[DFT-HSE06] anatase TiO2 (I41/amd), N on O's site, charge 0, spin 1/2, about C2v symmetry, nucleus: Ti with 5 O at 1.92 to 2.00 Å and 1 N at 1.98 Å, 1.98 Å from the atom with the most spin, mean of 2 alike (remark: this charge is never the stable one): net p spin on the atom (in its PAW sphere) = -0.002 electrons, net d spin on the atom (in its PAW sphere) = -0.021 electrons
[DFT-HSE06] IGZO (P2/m, no. 10), S on the O site, Ga and Zn ordered in rows, charge +3, spin 1/2, on the O site with 3 In and 1 Zn at a mean 2.12 Å, about C1 symmetry, nucleus: O with 2 Zn at 1.85 to 1.97 Å and 1 Ga at 1.86 Å, 3.37 Å from the atom with the most spin (remark: this charge is never the stable one): net p spin on the atom (in its PAW sphere) = 0.031 electrons
[DFT-HSE06] monoclinic hafnium oxide (P21/c, no. 14), O monovacancy, charge -2, spin 1, on the O site with 4 Hf at a mean 2.20 Å, about C1 symmetry, nucleus: O with 4 Hf at 2.12 to 2.25 Å, 2.25 Å from the atom with the most spin (remark: the ground state is unsure): net p spin on the atom (in its PAW sphere) = 0.029 electrons
[DFT-HSE06] alpha-alumina (R-3c, no. 167), Ge on the Al site, charge 0, spin 1/2, about C3 symmetry, nucleus: O with 3 Al at 1.84 to 1.96 Å and 1 Ge at 1.97 Å, 1.97 Å from the atom with the most spin, mean of 3 alike (remark: this charge is never the stable one): net p spin on the atom (in its PAW sphere) = 0.096 electrons
[DFT-HSE06] alpha-quartz SiO2 (P3221), F on O's site next to Ge on Si's site, charge 0, spin 1/2, about C1 symmetry, nucleus: O with 1 Si at 1.60 Å and 1 Ge at 1.75 Å, 1.75 Å from the atom with the most spin: net p spin on the atom (in its PAW sphere) = 0.081 electrons
[DFT-HSE06] HfZrO4 (Pc), La on Zr's site, polar orthorhombic phase, Hf and Zr in alternate (001) planes, charge +1, spin 1, about C1 symmetry, nucleus: O with 1 Zr at 2.02 Å, 1 Hf at 2.13 Å, 1 O at 2.31 Å and 1 La at 2.51 Å, 2.31 Å from the atom with the most spin (remark: a lower, rearranged state exists; the defect's images may have set the spin's place): net p spin on the atom (in its PAW sphere) = 0.303 electrons
[DFT-HSE06] β-Si3N4 (P63/m), P on Si's site next to interstitial H, charge +1, spin 1/2, about C1 symmetry, nucleus: N with 3 Si at 1.73 to 1.74 Å, 2.41 Å from the atom with the most spin (remark: this charge is never the stable one): net p spin on the atom (in its PAW sphere) = 0.032 electrons
[DFT-HSE06] wurtzite GaN (P63mc), Cr on Ga's site, charge 0, spin 3/2, about C1 symmetry, nucleus: N with 3 Ga at 1.95 Å and 1 Cr at 1.96 Å, 1.96 Å from the atom with the most spin: net p spin on the atom (in its PAW sphere) = -0.024 electrons